crystal & space group & case & functional & remark & result \\
\hline
alpha-quartz GeO2 & P3121 & Hf on Ge's site, charge +1, spin 1/2, about C1 symmetry & DD-PBE0 on HSE06 geometries & - & net spin on all the Ge atoms -0.01 electrons; net spin on all the Hf atoms -0.02 electrons; net spin on all the O atoms 1.03 electrons \\
β-Ga2O3 (C2/m) with Tl on 1.67% of the Ga sites (6.3×10²⁰ cm⁻³) & - & periodic array of neutral dopants, site beside 6 O, at the undoped r2SCAN lattice, site symmetry m, no spin-orbit coupling & LAK on r2SCAN geometries & not checked against measurements; another form is close in energy, and other methods may prefer it & computed gap between the doped cell's filled and empty bands (at the sampled k-points) 3.157 eV \\